DFT results

formula, symmetry, case, method, result, measured
CaBiO2I, I4mm, -, r²SCAN+rVV10, change of the mean refractive index with pressure 15.73 10⁻³ per GPa; largest stress-optic coefficient 15.77 per TPa; largest acousto-optic figure of merit for longitudinal sound 35.2 10⁻¹⁵ s³/kg, -
KAuCl3, C2/m, -, r²SCAN+rVV10, net moment 0.00 μB per atom, -
Sr2IrNbO6, I4/m, -, derived from perturbation theory for the dielectric response (r²SCAN), largest principal refractive index 2.60; largest principal Born charge of Nb 8.87 e, -
ScO(HCO2), Pmm2, -, DFT-r2SCAN, net moment 0.00 μB per atom, -
Ga2S3, Pmmn, -, r²SCAN+rVV10, computed band gap 1.98 eV, Ga2S3 (Cc): band gap = 2.8 eV
VCrB4, R-3m, -, DFT-r2SCAN, "lowest optical vibration 162 cm⁻¹; highest vibration at Γ, without the longitudinal shift 989 cm⁻¹; root-mean-square frequency of the vibrations 567 cm⁻¹", -
CaRu2P2, I4/mmm, -, DFT-PBEsol, net moment 0.00 μB per atom, -
Li2NiGe, F-43m, "wavelength: 633, thickness: 10", "PBEsol, from the optical spectrum", plasma energy of the free electrons 6.79 eV, -